Calculated properties

crystal & system & method & remark & result \\
\hline
amorphous HfO2 with 6.7 OH per nm² & H2O adsorbed on a full inhibitor layer of acetic acid (bound by AcOH + OH* → C2H3O2* + H2O; 6.7 per nm²), 1.19 nm² cell, gas at 10 Pa & transition-state theory on optB88-vdW//r2SCAN+rVV10 & r2SCAN+rVV10 missed its lab check on layers' densities and losses; one patch of a glass that a learned potential made & log10 of the equilibrium fractional coverage of the molecular (non-dissociated) precursor state at 250 °C, ignoring its reactions -6.4 \\
W(110) (clean surface) & reaction C2H6Si* → CH3* + CH3Si* at a full inhibitor layer of dichlorodimethylsilane (bound by SiMe2Cl2 → SiC2H6* + 2 Cl*; 2.0 per nm²), 1.48 nm² cell & transition-state theory on r2SCAN+rVV10 & this method missed its lab check on layers' densities and losses; other bonds change too; the products may lie far above their lowest places; with estimated vibrations & log10 of the rate constant of the reverse reaction in s⁻¹ at 250 °C 7.7 \\
TiN(111), with a full layer of O in the places of the next N, and H on one O in three & reaction O-H* + Hf(NMe2)4 → O-Hf(NMe2)3* + HNMe2 (Hf(NMe2)4 = tetrakis(dimethylamido)hafnium) at a full inhibitor layer of 3-hexyne (bound by hexyne + H* → C6H11*; 3.1 per nm²), 1.62 nm² cell, gas at 10 Pa & transition-state theory on rev-vdW-DF2//r2SCAN+rVV10 & not checked against measurements; from a constrained structure, not a true saddle; the final products' energy is unknown; with estimated vibrations & log10 of the net rate per site in s⁻¹ at 150 °C, ignoring competing reactions -70.7; log10 of the net rate per site in s⁻¹ at 250 °C, ignoring competing reactions -58.3; log10 of the net rate per site in s⁻¹ at 350 °C, ignoring competing reactions -49.7 \\
methylated amorphous SiO2 (a model of SiOCH), with 2.8 Si-CH3 and 1.4 OH per nm², carrying the product of O-H* + Mo(PhEt)2 → O-Mo(PhEt)(PhEt·H)* & reaction Mo(PhEt)(PhEt·H)* + H2 → MoH(PhEt)(PhEt·H)* + H* (with that H on an atom that held the fragment), 1.45 nm² cell, gas at 10 Pa & transition-state theory on optB88-vdW//r2SCAN+rVV10 & not checked against measurements; a by-product's leaving isn't counted; a lower path may exist; a product has no bond to the surface, and might desorb; one patch of a glass that a learned potential made; other bonds change too; the precursor's own reaction is doubtful; the product can fall back, so it assumes a further step that takes 1 s; the slab may have a lower form; with estimated vibrations & log10 of the net rate per site in s⁻¹ at 150 °C, ignoring competing reactions -11.3; log10 of the net rate per site in s⁻¹ at 250 °C, ignoring competing reactions -11.3; log10 of the net rate per site in s⁻¹ at 350 °C, ignoring competing reactions -11.4; log10 of the net rate per site in s⁻¹ at 450 °C, ignoring competing reactions -11.4 \\